Simulation summary

RPBE gives the (0001) surface of SbSe in P-3m1 a RPBE ΔE_ads(*H) of 1.13 eV.

RPBE predicts that Ta3In in Pm-3n, #223 has a RPBE ΔE_ads(*H) of -0.88 eV, a DFT-RPBE OH adsorption energy of -1.67 eV and an E_ads(H) − E_ads(OH) (RPBE) of 0.79 eV.

RPBE predicts that the (110) surface of B2 CoGa in Pm-3m has a RPBE ΔE_ads(*H) of -0.29 eV, a RPBE ΔE_ads(*N) of 0.45 eV and a hydrogen adsorption energy minus nitrogen adsorption energy calculated with the RPBE functional of -0.74 eV.

RPBE gives Y3Ir3Al(0 1 0) in Cmcm, #63 a RPBE ΔE_ads(*H) of -0.72 eV, a DFT-RPBE CO adsorption energy of -2.025 eV and an E_ads(H) − E_ads(CO) (RPBE) of 1.31 eV.

RPBE gives the (001) surface of Ba2Sn3Sb6 in Pnma a RPBE ΔE_ads(*H) of 0.33 eV.

RPBE predicts that ZrCu4Si2 in P4_2/mnm, #136 has a RPBE ΔE_ads(*H) of -0.398 eV.

RPBE gives BaCdTl3(1 1 2) in I4mm, #107 (remark: relaxed again to a volume 12% larger than its try's) a RPBE ΔE_ads(*H) of 0.20 eV.

RPBE predicts that Ni2TiSi(0001) in P6_3/mmc, #194 has a RPBE ΔE_ads(*H) of -0.72 eV, a DFT-RPBE OH adsorption energy of -1.95 eV and an E_ads(H) − E_ads(OH) (RPBE) of 1.24 eV.

RPBE gives GdIr3B2(11-21) in P6/mmm, #191 a RPBE ΔE_ads(*H) of -0.72 eV, a DFT-RPBE CH3 adsorption energy of 0.27 eV and an E_ads(H) − E_ads(CH3) (RPBE) of -0.99 eV.

RPBE gives strontium disilicide(01-11) in P-3m1, #164 a RPBE ΔE_ads(*H) of -0.27 eV, a RPBE ΔE_ads(*N) of -0.34 eV and a hydrogen adsorption energy minus nitrogen adsorption energy calculated with the RPBE functional of 0.067 eV.

RPBE gives Na2ZnSiSe4(1 0 0) in I-4, #82 (remark: relaxed again to a c axis 8% longer than its try's) a RPBE ΔE_ads(*H) of 1.27 eV.

RPBE gives the (112) surface of Pd8CuAu2 in C2/m (slab: large) a RPBE ΔE_ads(*H) of -0.50 eV, a RPBE ΔE_ads(*S) of -1.387 eV and a hydrogen adsorption energy minus sulfur adsorption energy calculated with the RPBE functional of 0.89 eV.

RPBE gives the (001) surface of HfPd6Pb in P4/mmm a RPBE ΔE_ads(*H) of -0.23 eV, a RPBE ΔE_ads(*S) of -1.45 eV and a hydrogen adsorption energy minus sulfur adsorption energy calculated with the RPBE functional of 1.22 eV.

RPBE gives Zr5Hg3(1 0 1) in I4/mcm, #140 (slab: large) a RPBE ΔE_ads(*H) of -1.02 eV.

RPBE gives MnCo5Ga2(1 0 0) in I4/mmm, #139 a RPBE ΔE_ads(*H) of -0.55 eV, a RPBE ΔE_ads(*S) of -1.99 eV and a hydrogen adsorption energy minus sulfur adsorption energy calculated with the RPBE functional of 1.45 eV.

RPBE predicts that DyCu4Al8(1 0 0) in I4/mmm, #139 has a RPBE ΔE_ads(*H) of -0.42 eV.